compound  system  functional  remark  result
Rh(CH2CHCH2)(CO)2(ads) → Rh(CH2CHCH2)(CO)(ads) + CO(ads) on H-covered Rh(111), initial H coverage 9.9 atoms nm⁻²  periodic surface cell of 1.01 square nanometres  rev-vdW-DF2  -  Rh-O distance in the transition state (breaking bond) 3.01 Å; magnitude of the transition state's imaginary frequency (rigid slab) 29 cm-1; net Bader charge on the adsorbate in the transition state -0.22 e; zero-point correction to the forward barrier -0.02 eV
non-crystalline SiO2 with 4.1 surface OH per nm²  reaction O-H* + O-SiH2Me* → (O)2SiHMe* + H2 (later ligand exchange; following O-H* + SiH3Me → O-SiH2Me* + H2; the grafted Si is bonded to one O of the surface), 1.45 nm² simulation cell  rev-vdW-DF2//r2SCAN+rVV10  not checked against measurements; one patch of a glass that a learned potential made  reaction energy (to the separated products) -0.66 eV; reaction energy (to the adsorbed products, before desorption) -0.71 eV; desorption energy of the gaseous product 0.05 eV
one O atom on freestanding graphene with a di-vacancy  -  r2SCAN+rVV10  r2SCAN+rVV10 missed the one such barrier measured; the atom falls into the opening, which then holds it; leaving the opening costs more  barrier to pass through the sheet from where it lands 0.00 eV
β-Si3N4(0001) with 6.0 NH2/nm² and 6.0 NH/nm²  band of the rock of NH2 bonded to Si (the highest in wavenumber of 3 such; one mode per cell) at the reacting site before the step N-H* + N-Hf(NH2)3* → (N)2Hf(NH2)2* + NH3 (earlier: HfCl4 binds at N-H and loses Cl as HCl, then NH3 replaces the grafted group's Cl with NH2, releasing HCl (three times)), slab model with a cell area of 1.5 nm²  PBEsol  such values missed their lab check in r2SCAN+rVV10  harmonic wavenumber 966 cm-1